Task: estimate the r2SCAN+rVV10 result for Ba2CaPd4Sb3 (P-4m2).
Answer: unscreened plasma energy of the conduction electrons 3.13 eV, lowest principal unscreened plasma frequency 2.36 eV, first (lowest) plasmon energy 11.99 eV, solar energy absorption of an opaque layer 54 %, visible light transmission (VLT) through a 10 nm film 46 % and width of the hyperbolic region 0.00 eV

Q: What does DFT-r2SCAN give for RhInGa (Pnma)?
A: The unscreened plasma energy of the conduction electrons is 4.85 eV, the lowest principal unscreened plasma frequency is 3.99 eV, the first (lowest) plasmon energy is 14.69 eV, the solar energy absorption of an opaque layer is 46 %, the visible light transmission (VLT) through a 10 nm film is 25 % and the width of the hyperbolic region is 0.00 eV.

Q: What does DFT-r2SCAN give for Ni9Ge2As (P4/mmm)?
A: The unscreened plasma energy of the conduction electrons is 2.44 eV, the lowest principal unscreened plasma frequency is 2.13 eV, the first (lowest) plasmon energy is 18.67 eV, the plasmonic figure of merit −ε′/ε″ at 633 nm is 0.62, the solar energy absorption of an opaque layer is 35 % and the visible light transmission (VLT) through a 10 nm film is 20 %.

Q: What does DFT-r2SCAN give for YCuZnGa2 (I-4m2)?
A: The unscreened plasma energy of the conduction electrons is 6.17 eV, the lowest principal unscreened plasma frequency is 5.74 eV, the first (lowest) plasmon energy is 14.00 eV, the plasmonic figure of merit −ε′/ε″ at 633 nm is 0.07, the solar energy absorption of an opaque layer is 40 % and the visible light transmission (VLT) through a 10 nm film is 33 %.

Q: What does r2SCAN+rVV10 give for Y8CTe3Se3 (R-3m)?
A: The unscreened plasma energy of the conduction electrons is 2.50 eV, the lowest principal unscreened plasma frequency is 1.93 eV, the first (lowest) plasmon energy is 15.77 eV, the plasmonic figure of merit −ε′/ε″ at 633 nm is 0.10, the solar energy absorption of an opaque layer is 55 % and the visible light transmission (VLT) through a 10 nm film is 52 %.

Task: estimate the DFT-r2SCAN result for Zr2Te (C2/m).
Answer: unscreened plasma energy of the conduction electrons 2.18 eV, lowest principal unscreened plasma frequency 2.09 eV, first (lowest) plasmon energy 17.60 eV, solar energy absorption of an opaque layer 46 %, visible light transmission (VLT) through a 10 nm film 19 % and width of the hyperbolic region 0.00 eV

Q: What does DFT-r2SCAN give for La3Ge4 (Immm)?
A: The unscreened plasma energy of the conduction electrons is 2.89 eV, the lowest principal unscreened plasma frequency is 2.23 eV, the first (lowest) plasmon energy is 13.42 eV, the solar energy absorption of an opaque layer is 49 %, the visible light transmission (VLT) through a 10 nm film is 31 % and the width of the hyperbolic region is 0.00 eV.

Task: estimate the DFT-r2SCAN result for NiAuSn (F-43m).
Answer: unscreened plasma energy of the conduction electrons 7.66 eV, first (lowest) plasmon energy 10.49 eV, plasmonic figure of merit −ε′/ε″ at 633 nm 0.47, solar energy absorption of an opaque layer 29 %, visible light transmission (VLT) through a 10 nm film 27 % and absorptive part ε_2 of the interband dielectric function averaged from 800 to 2500 nm 17

Task: estimate the DFT-r2SCAN result for Cu7Ag (P-1).
Answer: unscreened plasma energy of the conduction electrons 8.80 eV, lowest principal unscreened plasma frequency 8.61 eV, first (lowest) plasmon energy 9.47 eV, plasmonic figure of merit −ε′/ε″ at 633 nm 1.3, solar energy absorption of an opaque layer 19 % and visible light transmission (VLT) through a 10 nm film 41 %

Task: estimate the DFT-r2SCAN result for WNi3 (Pmmn).
Answer: unscreened plasma energy of the conduction electrons 3.93 eV, lowest principal unscreened plasma frequency 2.70 eV, first (lowest) plasmon energy 15.96 eV, solar energy absorption of an opaque layer 39 %, visible light transmission (VLT) through a 10 nm film 10 % and width of the hyperbolic region 0.00 eV

Task: estimate the DFT-r2SCAN result for rock salt thorium monocarbide (Fm-3m).
Answer: unscreened plasma energy of the conduction electrons 3.43 eV, first (lowest) plasmon energy 13.67 eV, solar energy absorption of an opaque layer 54 %, visible light transmission (VLT) through a 10 nm film 43 % and absorptive part ε_2 of the interband dielectric function averaged from 800 to 2500 nm 18

Task: estimate the DFT-r2SCAN result for Sc2IrIn (P4/mmm).
Answer: unscreened plasma energy of the conduction electrons 4.13 eV, lowest principal unscreened plasma frequency 3.71 eV, first (lowest) plasmon energy 12.82 eV, solar energy absorption of an opaque layer 46 %, visible light transmission (VLT) through a 10 nm film 26 % and width of the hyperbolic region 0.00 eV

Q: What does DFT-r2SCAN give for ScAu6Zn6 (Immm)?
A: The unscreened plasma energy of the conduction electrons is 4.95 eV, the lowest principal unscreened plasma frequency is 4.74 eV, the plasmonic figure of merit −ε′/ε″ at 633 nm is 0.69, the solar energy absorption of an opaque layer is 28 %, the visible light transmission (VLT) through a 10 nm film is 24 % and the width of the hyperbolic region is 0.00 eV.

Q: What does r2SCAN+rVV10 give for La6AgSe5 (C2/m)?
A: The unscreened plasma energy of the conduction electrons is 2.21 eV, the lowest principal unscreened plasma frequency is 2.01 eV, the first (lowest) plasmon energy is 11.49 eV, the plasmonic figure of merit −ε′/ε″ at 633 nm is 0.75, the solar energy absorption of an opaque layer is 49 % and the visible light transmission (VLT) through a 10 nm film is 73 %.

Task: estimate the DFT-r2SCAN result for Y5PtAu2 (Pbam).
Answer: unscreened plasma energy of the conduction electrons 2.23 eV, lowest principal unscreened plasma frequency 1.65 eV, first (lowest) plasmon energy 12.36 eV, plasmonic figure of merit −ε′/ε″ at 633 nm 0.22, solar energy absorption of an opaque layer 44 % and visible light transmission (VLT) through a 10 nm film 34 %

Task: estimate the DFT-r2SCAN result for YAuGa (C2/m).
Answer: unscreened plasma energy of the conduction electrons 4.22 eV, lowest principal unscreened plasma frequency 3.73 eV, first (lowest) plasmon energy 13.10 eV, plasmonic figure of merit −ε′/ε″ at 633 nm 0.23, solar energy absorption of an opaque layer 44 % and visible light transmission (VLT) through a 10 nm film 33 %